| crystal | symmetry | case | experimental value | method | result |
|---|---|---|---|---|---|
| ZrPtNi4 | F-43m | at 2.5 GPa | - | DFT-PBEsol | lowest optical phonon frequency at Γ (imaginary shown as negative) 126.9 cm-1 |
| LiCuHfBr6 | R3 | +2.25% shear strain between [1-100] and [0001] | - | r2SCAN+D3(BJ) | lowest optical phonon frequency at Γ (imaginary shown as negative) 49.17 cm-1 |
| Ga2Al5As2Sb5 | R3m | -1.2% uniaxial strain along [0001] | - | DFT-r2SCAN | lowest optical phonon frequency at Γ (imaginary shown as negative) 31.30 cm-1 |
| BaAuO2 | C2/m | - | - | DFT-r2SCAN | lowest optical phonon frequency at Γ (imaginary shown as negative) 45.27 cm-1; lattice thermal conductivity (κxx + κyy + κzz)/3 at room temperature 3.427 W/m·K; average lattice thermal conductivity of the isotopically pure crystal at room temperature 3.437 W/m·K |
| WCo2Al3 | P4/mmm | - | - | DFT-PBEsol | lowest optical phonon frequency at Γ (imaginary shown as negative) 99.05 cm-1 |
| sphalerite-type cadmium(II) telluride | - | +4.5% uniaxial strain along [110] | - | DFT-r2SCAN | lowest optical phonon frequency at Γ (imaginary shown as negative) 130.1 cm-1 |
| NbPtSi2 | P4/nmm | - | - | DFT-PBEsol | lowest optical phonon frequency at Γ (imaginary shown as negative) 67.20 cm-1 |
| gallium sesquioxide | R-3 | at 9 GPa | Ga2O3 (C2/m) at ambient pressure: refractive index 1.93; Ga2O3 (β, C2/m) at ambient pressure: electronic permittivity 3.6 | DFT-r2SCAN | lowest optical phonon frequency at Γ (imaginary shown as negative) 141.0 cm-1; mean high-frequency relative permittivity 3.795; static refractive index n(0) averaged over directions 1.948 |
| PtS | P42/mmc | at 3 GPa | - | DFT-PBEsol | lowest optical phonon frequency at Γ (imaginary shown as negative) 108.0 cm-1 |
| Pd2AuAl | P4/mmm | - | - | DFT-PBEsol | lowest optical phonon frequency at Γ (imaginary shown as negative) 91.77 cm-1; 300 K lattice-scattering resistivity in the basal plane 6.051 μΩ-cm; phonon resistivity ρph parallel to c at room temperature 5.339 μΩ-cm; EPC constant λ 0.212; electronic mean free path at room temperature 20.62 nm |
| Sn2TiS3Se3 | P3m1 | - | - | r2SCAN+rVV10 | lowest optical phonon frequency at Γ (imaginary shown as negative) 20.46 cm-1 |
| InGaAl3P5 | Imm2 | - | - | DFT-r2SCAN | lowest optical phonon frequency at Γ (imaginary shown as negative) 68.45 cm-1; mean high-frequency relative permittivity 8.133; static refractive index n(0) averaged over directions 2.852 |
| CaMgAgY | F-43m | +1.2% uniaxial strain along [110] | - | DFT-PBEsol | lowest optical phonon frequency at Γ (imaginary shown as negative) 68.81 cm-1 |
| Ta5Pt | C2/m | +1.5% biaxial strain in the (100) plane, other dimensions held | - | EAM (force field) | lowest optical phonon frequency at Γ (imaginary shown as negative) 72.45 cm-1 |
| Ba2PdAuP2 | P-6m2 | - | - | rev-vdW-DF2 | lowest optical phonon frequency at Γ (imaginary shown as negative) 63.44 cm-1 |
| Al4AsSb3 | P-4m2 | +2% uniaxial strain along [100] | - | DFT-PBEsol | lowest optical phonon frequency at Γ (imaginary shown as negative) 55.92 cm-1; lattice thermal conductivity (κxx + κyy + κzz)/3 at room temperature 26.26 W/m·K; 300 K lattice thermal conductivity (LTC) transverse to the c axis 28.65 W/m·K; κL along the c axis at room temperature 21.49 W/m·K; average lattice thermal conductivity of the isotopically pure crystal at room temperature 26.70 W/m·K |